Simulation summary

Pb5Sn2Se7 [P-1], neutral Se vacancy (next to 5 Pb and 1 Sn), 28-atom cell, from the pure elements
functional: LDA
remark: doubtful: it includes the strain energy of another functional's geometry
ΔEf: 2.35 eV

Al3CuZr3Si2 [P31m, #157], neutral Zr antisite on the Cu site (ZrCu), 54-atom supercell, referenced to the pure elements
functional: WC
remark: doubtful: it includes the strain energy of another functional's geometry
ΔEf: 3.18 eV

In3AlN2P2 [P3m1], neutral Al-on-P antisite (next to 4 In), 32-atom cell, from the pure elements
functional: r²SCAN
ΔEf: 2.06 eV

ScNiNO [Pmmm], neutral O vacancy, 32-atom cell, from the pure elements
functional: PBEsol
ΔEf: 2.58 eV

SrCa2Ag9 [C2/m], neutral Ca interstitial, 36-atom cell, from the pure elements
functional: optB88-vdW
remark: doubtful: it includes the strain energy of another functional's geometry
ΔEf: 1.97 eV

Sn2Ge5Se3Te4 [P1, #1], neutral Te antisite on the Sn site (TeSn) (next to 1 Se and 5 Te), 28-atom supercell, referenced to the pure elements
functional: r²SCAN
remark: doubtful
ΔEf: 0.86 eV

BaPdSbO6 [P312], neutral O vacancy, 27-atom cell, from the pure elements
functional: TM
remark: doubtful: it includes the strain energy of another functional's geometry
ΔEf: 0.87 eV

LaPd4Zn [Cmmm], neutral Zn vacancy, 36-atom cell, from the pure elements
functional: PET-OMat-S (machine-learned potential)
ΔEf: 2.08 eV

Au4SrBa3 [Im-3m, #229], neutral Ba vacancy (VBa), 32-atom supercell, referenced to the pure elements
functional: OFR2
remark: doubtful: it includes the strain energy of another functional's geometry
ΔEf: 1.74 eV

YPd2Si [P63/mmc], neutral Y interstitial, 32-atom cell, from the pure elements
functional: PET-MAD-S 1.6 (machine-learned potential)
ΔEf: 1.73 eV

Ga4Zn3Sr2Si [P-4m2, #115], neutral Si interstitial (Si_i), 30-atom supercell, referenced to the pure elements
functional: PBEsol
ΔEf: 2.23 eV

Zn3PdBa4 [Pmm2, #25], neutral Zn vacancy (VZn) (site 2 of 3), 32-atom supercell, referenced to the pure elements
functional: r²SCAN
ΔEf: 0.66 eV

Pt12TaY3 [P4/mmm, #123], neutral Pt vacancy (VPt) (site 2 of 5), 32-atom supercell, referenced to the pure elements
functional: PBEsol
ΔEf: 2.25 eV

SnGe5C2 [P1, #1], neutral Sn vacancy (VSn), 32-atom supercell, referenced to the pure elements
functional: LDA
remark: doubtful: it includes the strain energy of another functional's geometry
ΔEf: 2.96 eV

Rb4HCl2Br [P2/m, #10], neutral Cl vacancy (VCl) (site 2 of 2), 32-atom supercell, referenced to the pure elements
functional: WC
remark: doubtful: it includes the strain energy of another functional's geometry
ΔEf: 5.07 eV

AlGaCu2Pd2Zr2 [P-4m2, #115], neutral Pd antisite on the Ga site (PdGa), 32-atom supercell, referenced to the pure elements
functional: HSE06
remark: doubtful: it includes the strain energy of another functional's geometry
ΔEf: 0.72 eV

AlGa2N3 [P-4m2, #115], neutral H interstitial (H_i), 48-atom supercell, referenced to the pure elements
functional: r2SCAN+D3(BJ)
ΔEf: 3.46 eV

In4AsSb3 [Pmm2, #25], neutral As vacancy (VAs), 32-atom supercell, referenced to the pure elements
functional: PBEsol
ΔEf: 2.31 eV

Ni2CeP2 [I4/mmm, #139], neutral Ce vacancy (VCe), 25-atom supercell, referenced to the pure elements
functional: PBEsol
ΔEf: 4.04 eV

Ga3Au4La2Sb [P-4m2, #115], neutral Ga vacancy (VGa) (5-fold site), 30-atom supercell, referenced to the pure elements
functional: PET-OMat-S (machine-learned potential)
ΔEf: 1.11 eV

AgCuS (copper silver sulfide) [Cmcm, #63], neutral Ag vacancy (VAg), 24-atom supercell, referenced to the pure elements
functional: r2SCAN+rVV10
ΔEf: 0.01 eV

Pt3VLa2Si4 [P-4m2, #115], neutral Pt interstitial (Pt_i), 30-atom supercell, referenced to the pure elements
functional: r2SCAN+rVV10
remark: doubtful: it includes the strain energy of another functional's geometry
ΔEf: 1.78 eV

Hf2TiGe2 [P4/mbm], neutral N interstitial, 30-atom cell, from the pure elements
functional: PET-MAD-S 1.6 (machine-learned potential)
ΔEf: -2.81 eV

W3Ta2C5 [P-6m2, #187], neutral W antisite on the Ta site (WTa), 40-atom supercell, referenced to the pure elements
functional: vdW-DF-cx
remark: doubtful: it includes the strain energy of another functional's geometry
ΔEf: 0.03 eV

SnPd3 [I4/mmm, #139], neutral Sn vacancy (VSn), 32-site supercell, μ_Pd at the Pd-rich limit
functional: PBEsol
ΔEf: 1.31 eV

Al2O3 (aluminum(III) oxide) [Pm, #6], neutral Al vacancy (VAl) (site 5 of 6), 30-site supercell, μ_Al at the Al-rich limit
functional: LDA
remark: doubtful: it includes the strain energy of another functional's geometry
ΔEf: 12.63 eV

SnW3S4Se4 [Pm, #6], neutral Sn antisite on the W site (SnW) (next to 1 S and 5 Se), 24-atom supercell, referenced to the pure elements
functional: rVV10
ΔEf: 3.29 eV

ZnKB3O6 [P-1, #2], neutral Zn interstitial (Zn_i), 44-atom supercell, referenced to the pure elements
functional: MACE-MPA-0 (machine-learned potential)
ΔEf: 2.01 eV

Sn2CaS4 [Ama2, #40], neutral Sn antisite on the S site (SnS) (4-fold site), 28-atom supercell, referenced to the pure elements
functional: PBEsol
ΔEf: 2.25 eV

Rh3Pu [Pm-3m, #221], neutral Pu antisite on the Rh site (PuRh), 32-site supercell, μ_Pu at the Pu-rich limit
functional: vdW-DF2
remark: doubtful: it includes the strain energy of another functional's geometry
ΔEf: -11.89 eV

AgCo7Ta4 [R-3m, #166], neutral Ta vacancy (VTa) (next to 3 Ag, 9 Co and 4 Ta), 36-atom supercell, referenced to the pure elements
functional: SevenNet-l3i5 (machine-learned potential)
ΔEf: 1.74 eV

InNb6Ta [Pm-3, #200], neutral Ta vacancy (VTa), 32-atom supercell, referenced to the pure elements
functional: r2SCAN+D3(BJ)-ATM
remark: doubtful: it includes the strain energy of another functional's geometry
ΔEf: 3.65 eV